diamond cubic Si [Fd-3m], Tc on Si's site, charge 0, spin 1/2, about D2d symmetry, nucleus: Si with 3 Si at 2.36 Å and 1 Tc at 2.37 Å, 2.37 Å from the atom with the most spin, mean of 4 alike / hybrid DFT (HSE06) (remark: the isotropic part lacks core polarization) / principal ²⁹Si hyperfine value (smallest in size): 37.3 MHz / principal ²⁹Si hyperfine value (middle in size): 39.4 MHz / principal ²⁹Si hyperfine value (largest in size): 45.1 MHz
beta-silicon nitride, titanium atom occupying a silicon lattice site neighboring a hydrogen interstitial (Ti_Si–H_i), charge 0, spin 1/2, about Cs symmetry, nucleus: Si with 4 N at 1.67 to 1.75 Å, 3.02 Å from the atom with the most spin, mean of 2 alike / hybrid DFT (HSE06) (remark: the isotropic part lacks core polarization) / principal ²⁹Si hyperfine value (smallest in size): -12.8 MHz / principal ²⁹Si hyperfine value (middle in size): -13.3 MHz / principal ²⁹Si hyperfine value (largest in size): -16.8 MHz
4H-silicon carbide, fluorine atom occupying a carbon lattice site neighboring a fluorine interstitial (F_C–F_i), 4H polytype, charge +1, spin 1/2, on the quasi-cubic site of C, about C1 symmetry, nucleus: Si with 1 F at 1.80 Å and 3 C at 1.83 to 1.85 Å, 3.63 Å from the atom with the most spin / hybrid DFT (HSE06) (remark: probably depends on the cell's size; the isotropic part lacks core polarization) / principal ²⁹Si hyperfine value (smallest in size): -17.9 MHz / principal ²⁹Si hyperfine value (middle in size): -18.5 MHz / principal ²⁹Si hyperfine value (largest in size): -71.7 MHz
quartz (silica) [P3221, No. 154], carbon atom occupying a silicon lattice site neighboring a fluorine atom occupying an oxygen lattice site (C_Si–F_O), charge 0, spin 1/2, about C1 symmetry, nucleus: Si with 4 O at 1.61 to 1.64 Å, 2.66 Å from the atom with the most spin / hybrid DFT (HSE06) (remark: the isotropic part lacks core polarization) / principal ²⁹Si hyperfine value (smallest in size): -4.60 MHz / principal ²⁹Si hyperfine value (middle in size): -4.82 MHz / principal ²⁹Si hyperfine value (largest in size): -9.40 MHz